| crystal | space group | theory | result |
|---|---|---|---|
| cesium palladium mercury hydride (Cs₂PdHg₂H₄) | I4/mmm | r2SCAN shifted to the HSE06 gap | direct contribution to the absorption coefficient at 589 nm 31 per μm |
| Rb2CeSnS4 | P2/m | r2SCAN+rVV10 shifted to the HSE06 gap | direct contribution to the absorption coefficient at 589 nm 4.5 per μm |
| SrCeVO4 | I4mm | r2SCAN+U shifted to the HSE06 gap | direct contribution to the absorption coefficient at 589 nm 0.11 per μm; limiting efficiency of a 0.5-micrometre-thick solar cell based on the direct absorption spectrum 4.5 % |
| strontium ruthenium oxide (Sr₂RuO₅) | Pnma | r2SCAN shifted to the HSE06 gap | direct contribution to the absorption coefficient at 589 nm 14 per μm |
| cesium lead tin selenide (Cs₂PbSn₂Se₄) | C2/m | r2SCAN+rVV10 shifted to the HSE06 gap | direct contribution to the absorption coefficient at 589 nm 19 per μm |
| potassium cobalt chromium selenide (KCoCrSe₃) | P2₁/m | r2SCAN shifted to the HSE06 gap | direct contribution to the absorption coefficient at 589 nm 6.6 per μm |
| KAg2GeF8 | P-1 | r2SCAN shifted to the HSE06 gap | direct contribution to the absorption coefficient at 589 nm 4.6 per μm |
| AgCuBr4 | C2/c | r2SCAN+rVV10 shifted to the HSE06 gap | direct contribution to the absorption coefficient at 589 nm 26 per μm |
| SrGaWO5 | C2/c | r2SCAN+U shifted to the HSE06 gap | direct contribution to the absorption coefficient at 589 nm 4.9 per μm |
| manganese palladium chloride (Mn₂PdCl₈) | C2/m | r2SCAN+U+rVV10 shifted to the HSE06 gap | direct contribution to the absorption coefficient at 589 nm 38 per μm |
| cesium copper cadmium bromide (Cs₂CuCdBr₆) | I4/mmm | r2SCAN+rVV10 shifted to the HSE06 gap | direct contribution to the absorption coefficient at 589 nm 5.2 per μm |
| C₁₆H₈Cl₂Cu₂N₄O₂ | P1̄ | r2SCAN+rVV10 shifted to the HSE06 gap | direct contribution to the absorption coefficient at 589 nm 7.3 per μm; limiting efficiency of a 0.5-micrometre-thick solar cell based on the direct absorption spectrum 21.6 % |
| Mo₂OF₈ | C2/m | r2SCAN+U+rVV10 shifted to the HSE06 gap | direct contribution to the absorption coefficient at 589 nm 41 per μm |
| CaAu2Br8 | I422 | r2SCAN+rVV10 shifted to the HSE06 gap | direct contribution to the absorption coefficient at 589 nm 20 per μm |
| barium yttrium ruthenium oxide (Ba₄YRu₃O₁₂) | Cm | r2SCAN shifted to the HSE06 gap | direct contribution to the absorption coefficient at 589 nm 12 per μm |
| TlGeICl2 | Cm | r2SCAN+rVV10 shifted to the HSE06 gap | direct contribution to the absorption coefficient at 589 nm 8.8 per μm |
| ytterbium tantalum fluoride (YbTaF₇) | P2₁/m | r2SCAN shifted to the HSE06 gap | direct contribution to the absorption coefficient at 589 nm 0.00 per μm; limiting efficiency of a 0.5-micrometre-thick solar cell based on the direct absorption spectrum 13.3 % |
| RbNpSe2 | R-3m | r2SCAN+rVV10 shifted to the HSE06 gap | direct contribution to the absorption coefficient at 589 nm 11 per μm |
| potassium chromium hafnium selenide (K₂CrHf₂Se₆) | C2/m | r2SCAN+rVV10 shifted to the HSE06 gap | direct contribution to the absorption coefficient at 589 nm 9.9 per μm |
| AlTi3S6 | P-1 | r2SCAN shifted to the HSE06 gap | direct contribution to the absorption coefficient at 589 nm 37 per μm |
| RbPtH2Cl8 | P-1 | r2SCAN+rVV10 shifted to the HSE06 gap | direct contribution to the absorption coefficient at 589 nm 13 per μm |
| La₃FeWO₆S₃ | P6₃/m | r2SCAN shifted to the HSE06 gap | direct contribution to the absorption coefficient at 589 nm 12 per μm |
| rubidium uranium bromide (RbUBr₄) | C2/c | r2SCAN+U shifted to the HSE06 gap | direct contribution to the absorption coefficient at 589 nm 1.1 per μm; limiting efficiency of a 0.5-micrometre-thick solar cell based on the direct absorption spectrum 17.6 % |
| SrFeTeO₆ | C2 | r2SCAN+U shifted to the HSE06 gap | direct contribution to the absorption coefficient at 589 nm 10 per μm |